Crystal; Space group; Method; Ratio of the best direction's lattice thermal conductivity to the worst's at 300 K by the Boltzmann equation in r2SCAN; Lattice thermal conductivity in its worst direction at 300 K by the Boltzmann equation in r2SCAN [W/(m K)]; Mean width of the phonons, as a share of their frequency, in r2SCAN at 300 K [%]; Mean lattice thermal conductivity at 300 K by the Boltzmann equation in r2SCAN [W/(m K)]; measured
alpha-Al₂O₃; R3̄c, no. 167; Boltzmann equation in r²SCAN; 1.10; 34.67; 0.7; 35.85; thermal conductivity = 30 W/(m K) (hexagonal)